First-principles data

Formula, Symmetry, Method, "Energy of mixing ΔE_mix (reference states: InAlP2 and GaAlP2, both in space group I-42d) [meV per atom]"
tetragonal InGaAl2P4, "I-4, No. 82", B1WC, 7.055